* LiBO2 in P21/c, temperature: 300: Boltzmann equation in PET-MAD, on a structure that the potential relaxed and DFT didn't relative coherence contribution to the lattice thermal conductivity at 300 K (BTE, machine-learned potential) 6 %, four-phonon scattering rate normalized to the total rate for heat-carrying phonons at 300 K (BTE with MLP force constants) 18 %, phonon mean free path at 50% cumulative lattice thermal conductivity at 300 K (BTE, machine-learning potential) 15.3 nm
* cesium gallium tin telluride (CsGaSnTe4) in #23, temperature: 300: Boltzmann equation in PET-MAD, on a structure that the potential relaxed and DFT didn't relative coherence contribution to the lattice thermal conductivity at 300 K (BTE, machine-learned potential) 7 %, four-phonon scattering rate normalized to the total rate for heat-carrying phonons at 300 K (BTE with MLP force constants) 17 %, phonon mean free path at 50% cumulative lattice thermal conductivity at 300 K (BTE, machine-learning potential) 16.4 nm